DFT results

AM05 gives a neutral Sn-on-Te antisite (next to 2 Mg, 3 Pb and 1 Sn) in MgPb3Sn2Te6 (space group P-1) (36-atom cell) a calculated widest gap near the Fermi level of 0.410 eV and a calculated gap between filled and empty levels of 0.000 eV. MS-B86bl gives the Au₄Sn₂Bi₃ (001) surface (space group C2/m) (t_film = 8.1 Å) (remark: doubtful: it includes the strain energy of another functional's geometry) a surface energy of 0.26 J/m².